Calculated properties

rev-vdW-DF2 gives the dissociation of adsorbed CH3OH to adsorbed CH3 and OH on the Ir(111) surface with CO preadsorbed at a coverage of 7.8 nm⁻² (periodic surface cell of 1.03 square nanometres) (remark: the layer rearranges into a higher form than its reference, and a lower one may exist; a lower path, on which other bonds change too, may exist) a length of the breaking C-O bond in the transition state of 2.26 Å, a TS imaginary mode frequency with a frozen slab (absolute value) of 471 cm^-1, a net atomic Bader charges summed over the adsorbate in the transition state of -0.16 e and a ZPE difference between transition state and initial state of -0.13 eV.